Computed values

gas-phase electron–SiCl₄ collision process yielding the SiCl₃⁺ fragment ion, a neutral Cl atom and 2 free electrons | B2GP-PLYP-D3(BJ)//ωB97X-D3(BJ) (remark: not checked against measurements) | 0 K thermochemical limit for the reaction: 12.43 eV